formula & space group & case & functional & remark & result \\
\hline
Cu3AsSe4 & I-42m & - & BEEF-vdW & - & mean density of states in a window of roughly ±0.4 eV centred on E$_{F}$ 0.386 states/eV per atom \\
monoclinic Ni1 Si2 Zr2 & C2/m & - & HSE06 & - & mean density of states in a window of roughly ±0.4 eV centred on E$_{F}$ 0.388 states/eV per atom \\
tetragonal Ag1 Pd15 Sn4 & P4/mmm & point defect Bi$_\text{Sn}$ (site 2 of 2), sublattice concentration 1/8 & N12 & - & mean density of states in a window of roughly ±0.4 eV centred on E$_{F}$ 0.595 states/eV per atom \\
monoclinic Sb8 Se3 & C2/m & - & r²SCAN+rVV10 & - & mean density of states in a window of roughly ±0.4 eV centred on E$_{F}$ 0.147 states/eV per atom \\
rhombohedral Co1 Rh2 Sc4 Zn1 & R$\bar{3}$m & - & r²SCAN+SOC & - & mean density of states in a window of roughly ±0.4 eV centred on E$_{F}$ 0.509 states/eV per atom \\
trigonal Pt2 S2 Se4 Ta1 & P3m1 & point defect V$_\text{Se}^{0}$ (site 1 of 4), 36 atoms per supercell & r²SCAN+rVV10 & - & mean density of states in a window of roughly ±0.4 eV centred on E$_{F}$ 0.327 states/eV per atom \\
hexagonal C2 Mn1 Y1 & P6$_{3}$/mmc & - & HSE06 & - & mean density of states in a window of roughly ±0.4 eV centred on E$_{F}$ 0.204 states/eV per atom; spin polarization near E$_{F}$ -23.15 %; maximum local spin moment 3.568 μ_B \\
tetragonal In1 N1 Sc2 Y1 & P4/mmm & - & PBEsol & - & mean density of states in a window of roughly ±0.4 eV centred on E$_{F}$ 0.470 states/eV per atom \\
triclinic Al1 B6 Nb7 & P$\bar{1}$ & widely separated impurity pair & PBEsol & - & mean density of states in a window of roughly ±0.4 eV centred on E$_{F}$ 0.259 states/eV per atom \\
MnAu2 & Pnma & Mo substituting for Mn, 1 in 8 & HSE06 & - & mean density of states in a window of roughly ±0.4 eV centred on E$_{F}$ 0.298 states/eV per atom; spin polarization near E$_{F}$ 6.59 %; total spin moment per cell 1.652 μ_B; maximum local spin moment 4.488 μ_B \\
tetragonal Ag1 Ba2 Ga4 Ge3 & P$\bar{4}$m2 & point defect V$_\text{Ga}^{0}$ (site 1 of 3), 30 atoms per supercell & r2SCAN & - & mean density of states in a window of roughly ±0.4 eV centred on E$_{F}$ 0.314 states/eV per atom \\
tetragonal Bi1 Pt2 Y2 & P4/mbm & point defect Y$_\text{Pt}^{0}$, 30 atoms per supercell & PBEsol & doubtful & mean density of states in a window of roughly ±0.4 eV centred on E$_{F}$ 0.489 states/eV per atom \\
γ-Nb$_{4}$N$_{3}$ & I4/mmm & point defect Cr$_\text{Nb}$ (5-fold site), sublattice concentration 1/20 & HSE06 & - & mean density of states in a window of roughly ±0.4 eV centred on E$_{F}$ 0.294 states/eV per atom; spin polarization near E$_{F}$ -3.47 %; total spin moment per cell 2.358 μ_B; maximum local spin moment 2.695 μ_B \\
tetragonal Ca1 La5 & P4/mmm & point defect Hf$_\text{Ca}$, sublattice concentration 1/4 & r2SCAN & - & mean density of states in a window of roughly ±0.4 eV centred on E$_{F}$ 1.400 states/eV per atom \\
tetragonal Hf1 Zn8 & I4/mmm & point defect H$_\text{i}^{0}$, 27 atoms per supercell & r2SCAN & - & mean density of states in a window of roughly ±0.4 eV centred on E$_{F}$ 0.317 states/eV per atom \\
trigonal C6 Cr3 Mo2 W1 & P3m1 & point defect Mn$_\text{Cr}$ (site 2 of 3), doped with 8.33% manganese & optB86b-vdW & - & mean density of states in a window of roughly ±0.4 eV centred on E$_{F}$ 0.296 states/eV per atom \\
monoclinic Al4 Cu4 Mo3 & Cm & point defect Co$_\text{Cu}$ (site 4 of 4), sublattice concentration 1/12 & r²SCAN+rVV10 & - & mean density of states in a window of roughly ±0.4 eV centred on E$_{F}$ 0.507 states/eV per atom \\
ZrZn3 & P63/mmc & neutral Zr vacancy, 24-atom cell & r2SCAN & - & mean density of states in a window of roughly ±0.4 eV centred on E$_{F}$ 0.406 states/eV per atom \\
monoclinic Ca3 In1 Pt8 & Cm & point defect Sc$_\text{Ca}$ (next to 4 Ca and 12 Pt), sublattice concentration 1/9 & r²SCAN+SOC & - & mean density of states in a window of roughly ±0.4 eV centred on E$_{F}$ 0.478 states/eV per atom \\
AlB2-type VB$_{2}$ & - & point defect Te$_\text{B}$, doped with 3.12% tellurium & LDA & - & mean density of states in a window of roughly ±0.4 eV centred on E$_{F}$ 0.495 states/eV per atom \\
Zr3ZnN & Cmcm & neutral Zr vacancy (15-fold site), 30-atom cell & PBEsol & - & mean density of states in a window of roughly ±0.4 eV centred on E$_{F}$ 0.675 states/eV per atom \\
trigonal Ag2 Zn7 & P$\bar{3}$1m & point defect Cd$_\text{Ag}$, sublattice concentration 1/6 & WC & - & mean density of states in a window of roughly ±0.4 eV centred on E$_{F}$ 0.322 states/eV per atom \\
tetragonal Ir1 Si1 Sr1 & P4/nmm & point defect H$_\text{i}^{0}$, 24 atoms per supercell & HISS & - & mean density of states in a window of roughly ±0.4 eV centred on E$_{F}$ 0.351 states/eV per atom \\
tetragonal Mn1 O4 V2 & I4$_{1}$/amd & point defect Ti$_\text{V}$, sublattice concentration 1/8 & r²SCAN+rVV10 & not the ground state; doubtful: the cells may differ in a second way, such as a distortion that only some of them made, so their differences needn't come from the stated change & mean density of states in a window of roughly ±0.4 eV centred on E$_{F}$ 0.310 states/eV per atom \\